Calculated properties

Task: estimate the DFT-HSE06 result for the complex formed by substitutional Mg on the B site and a B-on-N antisite in h-BN (at the measured lattice, charge +2, spin 1/2, about Cs symmetry, nucleus: B with 2 N at 1.42 to 1.48 Å, 2.9 Å from the atom with the most spin, mean of 2 alike).
Answer: e²qQ/h for ¹¹B 3.06 MHz, EFG asymmetry parameter η 0.79, Voronoi spin population of the atom 0.077 electrons, Ns↑ − Ns↓ in the atom's PAW sphere 0.001 electrons and p-projected spin magnetization within the atom's PAW sphere 0.017 electrons